{"compound": "Zn3Sn2SiP6", "space_group": "C2", "system": "lattice fixed to that of Zn3SiGe2P6", "method": "DFT (r2SCAN)", "softest optical mode frequency at q = 0 (negative if unstable) [cm^-1]": 77.04}
{"compound": "CaAg2Sn3", "space_group": "P6/mmm", "system": "on the lattice of BaAg2Sn3", "method": "HSEsol", "softest optical mode frequency at q = 0 (negative if unstable) [cm^-1]": 12.86}
{"compound": "cubic Laves phase TiCr2", "system": "+1% axial strain in the [111] direction", "method": "hybrid DFT (HSE06)", "softest optical mode frequency at q = 0 (negative if unstable) [cm^-1]": 240.3}
{"compound": "SrTiIrGa", "space_group": "F-43m", "method": "DFT (PBEsol)", "softest optical mode frequency at q = 0 (negative if unstable) [cm^-1]": 119.2, "linear birefringence (e-ray index minus o-ray index)": 0.000}